Simulation summary

1. ordered AuGaSe1.5S0.5 (space group No. 6): DFT-LDA conduction-band effective mass 1.23 m_e
2. ordered In0.5Al0.5S0.5Te0.25Se0.25 (space group No. 6): TASK conduction-band effective mass 0.46 m_e
3. Cs2CaI3Cl (space group Immm): r2SCAN+D3(BJ) conduction-band effective mass 0.94 m_e
4. Hg3 Mg3 S4 Se2 (space group No. 8): r2SCAN+SOC conduction-band effective mass 0.16 m_e
5. Ag3 F7 Si1 (space group No. 8): DFT (PBEsol) conduction-band effective mass 0.68 m_e
6. ordered Na0.5Li0.5SnBr3 (space group No. 146): DFT (PBEsol) conduction-band effective mass 0.81 m_e
7. Al3 As3 S2 Se1 Si3 (space group No. 157): SCAN+rVV10 conduction-band effective mass 0.50 m_e
8. S1 Se1 Sr6 Te4 (space group No. 12): r2SCAN meta-GGA (remark: doubtful) conduction-band effective mass 0.39 m_e
9. yttrium gallium arsenide Y4GaAs5 (space group No. 44): DFT (PBEsol) conduction-band effective mass 0.87 m_e
10. Au1 P1 S2 (space group No. 6): vdW-DF2 conduction-band effective mass 0.40 m_e
11. Al1 As3 B3 Sb1 (space group No. 6): r2SCAN meta-GGA (remark: doubtful) conduction-band effective mass 0.28 m_e
12. C6 Si5 Sn1 (space group No. 156): DFT (PBEsol) conduction-band effective mass 0.44 m_e